Computed values

We ran DFT-PBEsol on a single Mn adatom on Ti(0001) with both in-plane lattice constants reduced by 3% (remark: the same calculation in r2SCAN+rVV10 missed its lab check on metal adatoms; the adatom is metastable, as it's lower once it enters or rearranges the surface; probably depends on the cell's size; the program warned about an electronic state; functionals disagree on its spin; the clean slab's structure differs between functionals) and found that its adsorption energy referenced to the isolated gas-phase atom (negative if bound) is -3.870 eV.

We ran r²SCAN+rVV10 on an isolated Ta adatom on Rh(100) (remark: this method missed its lab check on metal adatoms; the adatom is metastable, as it's lower once it enters or rearranges the surface; the program warned about an electronic state) and found that its adsorption energy referenced to the isolated gas-phase atom (negative if bound) is -8.901 eV.

When an isolated Ni adatom on Pd(100) is calculated with r²SCAN+rVV10 (remark: this method missed its lab check on metal adatoms; the slab's magnetism may be an artefact), the adsorption energy referenced to the isolated gas-phase atom (negative if bound) is -4.217 eV.

When an adsorbed W monomer on Pt(111) stretched biaxially by 3% is calculated with RPBE (remark: the same calculation in r2SCAN+rVV10 missed its lab check on metal adatoms; the adatom is metastable, as it's lower once it enters or rearranges the surface; the program warned about an electronic state), the adsorption energy referenced to the isolated gas-phase atom (negative if bound) is -6.508 eV.